Formula  Case  Method  Remark  ¹⁷O NMR quadrupolar coupling parameter C_Q [MHz]
a-InGaZnO4 cooled at a rate of 3 × 10¹² K/s  O atom (bonded to 2 In and 1 Ga; 3.21 Å from the defect) at interstitial H (charge -1; as a hydroxyl; nearest metals Ga at 2.5 Å, Zn at 2.5 Å, In at 2.6 Å, In at 2.6 Å and Zn at 3.3 Å)  HSE06 on r2SCAN geometries  such values missed their lab check; a learned potential made the glass; it may ionize in a larger cell; metals trap two of the electrons, and in HSE06 such forms are almost never as stable as charge +1  4.63